First-principles data

We ran RPBE//r²SCAN+rVV10 on the reaction HCl(g) → Cl(surface) + 1/2 H2(g) on initially bare Cu(111), after adsorbing 9.1 Cl per nm² (0.66 nm² cell) (remark: r2SCAN+rVV10 missed its lab check) and found that its average reaction energy from zero to this coverage is -0.14 eV.